Computed values

Task: estimate the ωB97X-D3(BJ) result for gaseous OsH4⁻ (doublet, anion of: osmium tetrahydride).
Answer: stockholder (Hirshfeld) charge on Os -0.33 e, minimum Hirshfeld charge on a single H atom -0.20 e, most positive Hirshfeld charge on a single H atom -0.14 e, unpaired spin population on osmium from Hirshfeld analysis 0.90, min. Hirshfeld spin on one H atom 0.01 and maximum Hirshfeld spin population on a single H atom 0.04

Task: estimate the PBEsol on rescaled r2SCAN geometries result for an unsupported (100) film with a thickness of 1.29 nm, made of AlNi [Pm-3m, #221] (9 atomic layers, both faces Al-terminated, with 6.1 O atoms/nm² adsorbed in an ordered layer on the top face, 300 K, current along [011]) (remark: not checked against measurements).
Answer: conductance per unit width in the ballistic limit 13.9 G₀/nm, ballistic Landauer conductance per cross-sectional area G/A 0.838 ×10¹⁵ S/m², area-normalized ballistic conductance relative to bulk 0.812, conductivity relative to bulk at the same constant relaxation time 0.636 and ballistic conductance relative to the clean film along the same crystal direction 0.863

Task: estimate the PBE0-D3(BJ)/SMD//B3LYP-D4 result for the oxidative attack of aqueous HO2⁻ on the Si–Ge bond of the SiH2F–GeH3 cluster model of SiGe (3 further explicit waters, etchant at 1 mol/L, multistep oxidation) (remark: this method missed its lab check; another path, with a much lower barrier, may be taken instead; ωB97M-V's barriers for Ge and SiGe are far above those from measured etch rates).
Answer: Gibbs energy of activation at 25 °C taken as the largest increase from the reactants or any preceding minimum 24.1 kJ/mol and base-10 logarithm of the per-bond Eyring rate in s⁻¹ at 25 °C and an etchant concentration of 1 mol L⁻¹ 8.6

Q: What does LAK on r2SCAN geometries give for an O atom (bonded to 1 In and 2 Zn; to 1 In and 3 Zn without the defect; 3.58 Å from the defect) at an O vacancy (charge 0; the missing O was bonded to 1 Ga and 3 Zn; nearest metals Zn at 1.5 Å, Zn at 1.6 Å, Zn at 1.9 Å, Ga at 2.6 Å and Zn at 3.1 Å) in amorphous phase of In-Ga-Zn-O with 1:3:6 cation stoichiometry (remark: such values missed their lab check; a learned potential made the glass; includes a lasting rearrangement of the glass)?
A: The C_Q(¹⁷O) is 3.61 MHz.

Task: estimate the TASK on r2SCAN geometries result for R3m-phase InGaZnO4 doped on the Ga site at Sb/(Sb + Ga) = 11.1 at.% (1.4×10²¹ Sb atoms/cm³) (crystal with Ga and Zn in separate layers, periodic array of neutral dopants, at the undoped r2SCAN lattice, no spin-orbit coupling) (remark: not checked against measurements).
Answer: calculated mean energy of the Sb s level in the gap (above the valence band edge) 1.89 eV, calculated bottom of the Sb s level in the gap (above the valence band edge) 1.51 eV, calculated top of the Sb s level in the gap (above the valence band edge) 1.99 eV, filling of the Sb s level in the gap 100 % and share on Sb of the Sb s level in the gap 32 %

Task: estimate the rev-vdW-DF2 result for C2H5* on the Si-terminated hexagonal MoSi2(10-11) surface.
Answer: q_ads (Bader) -0.59 e, adsorption-induced work function change at a coverage of one adsorbate per 1.07 nm² -0.42 eV and highest harmonic wavenumber of the adsorbate 2998 cm^-1

Q: What does HSE06 give for Rh on Hf's site in monoclinic HfO2 [P21/c] (net spin 1 μB at charge 0 and 0 μB at charge -1) (remark: such values missed their lab check)?
A: The E(q = 0, Req of q = -1) − E(q = 0, Req of q = 0) is 0.79 eV, the mean number of phonons emitted (Huang–Rhys factor) on relaxing in charge state 0 from the charge -1 geometry is 15, the effective vibrational energy ħΩ of the charge 0 state along the 0/-1 configuration coordinate is 44 meV, the E(q = -1, Req of q = 0) − E(q = -1, Req of q = -1) is 0.83 eV, the mean number of phonons emitted (Huang–Rhys factor) on relaxing in charge state -1 from the charge 0 geometry is 16 and the effective vibrational energy ħΩ of the charge -1 state along the 0/-1 configuration coordinate is 45 meV.

Q: What does r2SCAN-D4/SMD//B3LYP-D4 give for the aqueous cleavage of the Si-F bond of Si(OSiH3)3-F (a cluster model of fluorinated SiO2) by NH3 (3 further explicit waters, etchant at 1 mol/L, associative path) (remark: this method missed its lab check; the change with temperature is unreliable)?
A: The base-10 logarithm of the per-bond Eyring rate in s⁻¹ at 80 °C and an etchant concentration of 1 mol L⁻¹ is -1.8.